{"formula": "zinc-blende InP", "sg": "F-43m", "case": "Tc on In's site, charge 0", "xc": "r2SCAN", "remark": "such values missed their lab check, which had only other elements; one k-point can split like atoms by about 0.3 eV", "P 2p ΔBE (initial state, defective minus perfect crystal, 4-atom average at 2.3 Å from the defect center) [eV]": 0.17, "In 3d ΔBE (initial state, defective minus perfect crystal, 11-atom average at 4.1 Å from the defect center) [eV]": -0.01, "P 2p ΔBE (initial state, defective minus perfect crystal, 4-atom average at 4.9 Å from the defect center) [eV]": -0.05}
{"formula": "wurtzite AlN", "sg": "P63mc", "case": "C_N-Ca_Al associate, charge -1, spin 1/2, about C3v symmetry, nucleus: N with 3 Al at 1.82 to 1.84 Å and 1 Ca at 2.19 Å, 3.59 Å from the atom with the most spin, mean of 3 alike", "xc": "PBEsol on HSE06 geometries", "isotropic ¹⁴N hfcc [MHz]": 0.41, "axial part b of the ¹⁴N hyperfine interaction (A∥ = a_iso + 2b) [MHz]": 0.39, "¹⁴N NQCC [MHz]": -1.07, "Voronoi spin population of the atom [electrons]": 0.006}
{"formula": "the reaction CHC* → C2* + H* on Al/Rh-terminated RhAl(110) precovered with 15.8 Al per nm²", "case": "1.01 nm² cell", "xc": "harmonic transition-state theory on optB88-vdW//rev-vdW-DF2", "remark": "the same calculation in rev-vdW-DF2 missed its lab check on clean surfaces' barriers; the surface itself rearranges", "log10 of the reverse rate coefficient in s⁻¹ per surface site at 300 °C, for unit coverages of the reacting species": 4.3}
{"formula": "aqueous-phase Si-N cleavage by HF + HCl in Si(NHSiH3)(NH2)2-NH2 (SiN cluster model)", "case": "3 more waters included explicitly, 1 mol dm⁻³ etchant with its components already associated, proceeds associatively", "xc": "ωB97M-V/SMD//B3LYP-D4", "remark": "this method missed its lab check; in ωB97M-V/SMD it lies below a neighboring minimum, so is no barrier from that side", "ΔG‡ of TS2 (2 H transfers) measured from the separated reactants at 25 °C [kJ mol⁻¹]": -55.5}
{"formula": "β-PbF2(111)", "case": "top Pb atom (originally bonded to 7 F) carrying 1 HCOO (the surface has 1 F fewer), 1.35 nm² cell", "xc": "r2SCAN+rVV10", "Pb Bader charge [e]": 1.57, "total Bader charge of the ligands [e]": -0.84, "outward displacement of the Pb atom [Å]": -0.14, "d_min(Pb–surface) [Å]": 2.38, "CN of Pb to the surface (remaining bonds, excluding ligands)": 5}
{"formula": "Y,Cl-codoped t-ZrO2 (P42/nmc) with 6.25% Y on the cation sublattice and 3.12% Cl on the anion sublattice", "case": "relaxed lattice parameters and positions (zero stress), one Zr30Y2O62Cl2 SQS, no configurational averaging", "xc": "PBEsol", "remark": "not checked against measurements", "min(apc, bpc, cpc) [Å]": 5.123, "intermediate pseudocubic lattice parameter [Å]": 5.142, "longest pseudocubic lattice constant [Å]": 5.250}
{"formula": "amorphous SiC:H with a hydrogen content of 42 at.% (simulation cell Si40C44H60)", "case": "reaction Si-Si + H2S → Si-SH + H-Si of one molecule with one Si-Si bond, at one 2.21 Å bond picked for a low transition state, with the attacked Si bonded to 1 H, 2 C and 1 Si, and the leaving Si to 3 C and 1 Si at angles of 88°, 100° and 115° to the bond", "xc": "rev-vdW-DF2 on r2SCAN+rVV10 geometries", "remark": "barely checked against measurements; the glass is a bond-switching model; other bonds change too; probably about 0.2 eV too low, to judge by coupled cluster on molecules; the attacked bond doesn't fully break", "transition-state energy relative to the gas-phase molecule and pristine glass [eV]": 1.13, "activation energy relative to the molecule's lowest-energy state next to the bond [eV]": 1.01}
{"formula": "bare Al(111)", "case": "band of the C-H stretch of CH3 bonded to N (mixed with the antisymmetric C-H stretch of CH3 bonded to N; the higher in wavenumber of 2 such; 2 modes per cell) at the reacting site after the step SiMe3(NMe2) → SiMe3* + NMe2*, 1.1 nm² cell", "xc": "PBEsol", "remark": "the product may have lower forms", "average length of the bonds undergoing the stretching vibration [Å]": 1.112}